First-principles data

Crystal	Symmetry	System	Theory	Cell volume per atom [Å^3/atom]
Ga2GeSiO7	No. 8	-	SevenNet-0 (machine-learned potential)	11.5
YLuO3	No. 167	-	SevenNet-0 (machine-learned potential)	14.1
GaAl2N3	No. 156	+1% (0001) biaxial strain	PET-MAD-S 1.6 (machine-learned potential)	10.9
HfTiNbVN4	No. 10	-	PBE	10.5